At the r²SCAN+rVV10 level, CdTi6N4 (Cmcm) shows a density of 5.89 g/cm³, an energy above competing phases of 101 meV/atom, a cohesive energy of 6.03 eV/atom and a states at Fermi level of 0.41 per eV per atom.